Simulation summary

* low-density a-InGaZnO4 (ρ = 5.53 g/cm³), In atom (neighbours O at 2.12, 2.15 and 2.17 Å; H at 1.78 Å; nearest metal Ga at 3.34 Å; 1.78 Å from the defect) at an O vacancy holding one H (charge 0; as H on metal; the missing O was bonded to 4 In; nearest metals In at 2.1 Å, In at 2.2 Å, In at 2.6 Å, In at 2.7 Å and Ga at 3.6 Å): HSE06 on r²SCAN geometries (remark: a learned potential made the glass; this form is never the stable one in HSE06) s-channel spin population in the atom's projector augmented-wave sphere 0.024 electrons, p-electron spin moment of the atom within its PAW sphere 0.062 electrons, on-site d spin population (PAW sphere) 0.008 electrons